| compound | system | theory | remark | result |
|---|---|---|---|---|
| clean m-HfO2(-111) | Si atom (bonded to 2 H and N, and to O of the surface) of intact adsorbed trisilylamine, adsorbate coverage of 0.76 per nm² | PBEsol ΔSCF on r²SCAN+rVV10 geometries | its lab check passed, but had no case like this; at best metastable, as a reacted form is lower | Si 2p3/2 binding energy (referenced to the vacuum level of the adsorbate-free surface, calibrated to one measured line) 106.01 eV |
| α-quartz SiO2(0001) with 9.7 F per nm² | surface Si atom (bonded to 2 F and 2 O, and to O of the adsorbate; 1.2 Å below the adsorbate-free surface's top heavy atom) beside intact adsorbed MeOH, adsorbate coverage of 0.70 per nm² | PBEsol ΔSCF on r²SCAN+rVV10 geometries | its lab check passed, but had no case like this | Si 2p3/2 binding energy (referenced to the vacuum level of the adsorbate-free surface, calibrated to one measured line) 109.81 eV; Si 2p3/2 binding energy shift relative to the substrate peak 0.41 eV |
| clean (0001) surface of β-Si3N4 | Si atom (in Cl2Si; bonded to 2 Cl, and to 3 N of the surface) of the adsorbed product of the step SiCl3* → SiCl2* + Cl* (earlier: Si2Cl6 dissociates at its bond to SiCl3; SiCl3 = trichlorosilyl), adsorbate coverage of 0.67 per nm² | HSE06 ΔSCF on r²SCAN+rVV10 geometries | its lab check passed, but had no case like this; the surface is metastable, as it has a lower form; the product may have lower forms | Si 2p3/2 binding energy (referenced to the vacuum level of the adsorbate-free surface, calibrated to one measured line) 109.19 eV; Si 2p3/2 binding energy shift relative to the substrate peak 2.38 eV |
| clean Si(111) 2×2, adatom/rest-atom reconstructed | surface Si atom (bonded to 2 Si, and to O of the adsorbate; 0.3 Å above the adsorbate-free surface's top heavy atom) beside intact adsorbed acetic acid, adsorbate coverage of 0.65 per nm² | HSE06 ΔSCF on r²SCAN+rVV10 geometries | the real surface's full reconstruction is left out; at best metastable, as a reacted form is lower; a bond of the surface opens | Si 2p3/2 binding energy (referenced to the vacuum level of the adsorbate-free surface, calibrated to one measured line) 104.72 eV; Si 2p3/2 binding energy shift relative to the substrate peak 0.62 eV |